{"compound": "amorphous InGaZnO4", "system": "O atom (bonded to 1 In, 1 Ga and 1 Zn; 2.64 Å from the defect) at an O vacancy holding one H (charge +1; as H on metal; the missing O was bonded to 1 In, 2 Ga and 1 Zn; nearest metals Ga at 1.9 Å, Zn at 2.1 Å, In at 2.3 Å, Ga at 2.5 Å and Ga at 2.9 Å)", "method": "LAK on r²SCAN geometries", "remark": "such values missed their lab check; a learned potential made the glass", "nuclear quadrupole coupling constant C_Q of ¹⁷O [MHz]": 4.40}